Simulation summary

adsorbed Nb monomer at a type-B step (triangular microfacet) on Al(111) by RPBE (remark: a lower site may have been missed; the adatom is metastable, as it's lower once it enters or rearranges the surface; the adatom is partly embedded, or the surface buckles under it) → step attachment energy at the ascending step edge, relative to the terrace (negative if bound to the step) -1.421 eV